Computed values

Calculations on GaAlTe₃ [Cc, no. 9] with DFT-r2SCAN yield a bulk modulus of 27 GPa.

Calculations on NaMgAs [P4/nmm, no. 129] with r2SCAN+rVV10 yield a formation energy of -0.78 eV/atom.